protolytic elimination of HBr from TaBr2Cl3 + HCl to form TaBrCl4 in the gas phase by ωB97M-V//ωB97X-D3(BJ) (remark: this method missed its lab check on transition metals' reaction enthalpies) => reaction enthalpy ΔH_r (298 K) -3.4 kJ mol⁻¹, Gibbs free energy of reaction at 100 °C and 1 bar -4.3 kJ mol⁻¹, Gibbs free energy of reaction at 200 °C and 1 bar -4.6 kJ mol⁻¹, Gibbs free energy of reaction at 300 °C and 1 bar -4.9 kJ mol⁻¹, Gibbs free energy of reaction at 400 °C and 1 bar -5.3 kJ mol⁻¹